When a full inhibitor layer of benzotriazole (bound by benzotriazole + OH* → C6H4N3* + H2O) on a-HfO$_2$ with an OH site density of 6.7 sites/nm² (1.19 nm² cell, 4.2 molecules per nm²) is calculated with r2SCAN+rVV10 (remark: one patch of a glass that a learned potential made), the mean length of the N-Hf bonds to the surface is 2.37 Å, the mean Bader charge of a molecule's largest adsorbed fragment is -0.73 e and the change in the cell's dipole moment from the uninhibited surface (positive if its positive end points outward) is 0.21 e Å.